According to rev-vdW-DF2, Al(CH₃)₂Cl adsorbed on Al-terminated Al₃Ta(110) precovered with 7.2 Br per nm² (lateral cell area: 1.4 nm²) (remark: the surface itself rearranges; the layer rearranges into a lower form than its reference; may include a further rebuilding of the surface) has a shortest bond from adsorbate Cl to surface Al of 2.27 Å, a Al-C bond length within the adsorbate of 1.95 Å and a Al-Cl bond length within the adsorbate of 2.35 Å.
At the rev-vdW-DF2 level, the reaction Hf(N(CH3)2)2(NH3)* → Hf(HN(CH3)2)(N(CH3)2)(NH2)* on Hf/N-terminated HfN(100) (remark: further bonds break past the saddle) shows a N-H distance in the transition state (breaking bond) of 1.34 Å, a N-H distance in the transition state (forming bond) of 1.30 Å, a magnitude of the transition state's imaginary frequency (rigid slab) of 1109 cm-1, a net Bader charge on the adsorbate in the transition state of -0.32 e and a zero-point correction to the forward barrier of -0.11 eV.
At the hybrid DFT (HSE06) level, the vacancy–H complex (V_{Ga}–Hᵢ) in cubic GaAs (lowest-energy structure taken separately for each charge) (remark: the spin is unsure) shows a transition level above the valence band top at a hydrostatic volume change of -1.5% (0/-1) of 0.229 eV, a transition level above the valence band top at a hydrostatic volume change of +1.5% (0/-1) of 0.245 eV, a transition level above the valence band top at -2% biaxial strain in the (001) plane in the most favourable orientation (0/-1) of 0.105 eV, a transition level above the valence band top at +2% biaxial strain in the (001) plane in the most favourable orientation (0/-1) of 0.107 eV, a transition level above the valence band top at -1% strain under uniaxial stress along [110] in the most favourable orientation (0/-1) of 0.169 eV and a transition level above the valence band top at +1% strain under uniaxial stress along [110] in the most favourable orientation (0/-1) of 0.202 eV.
At the HISS level, the Se vacancy (VSe) in zinc blende ZnSe (spin state with total moment 1 μB for defect charge +1 and 0 μB for defect charge 0) (remark: one charge is never the lowest (negative U)) shows a mass-weighted displacement ΔQ between the charge states (+1/0) of 12.18 amu^½ Å and a largest displacement of an atom between the charge states (+1/0) of 0.88 Å.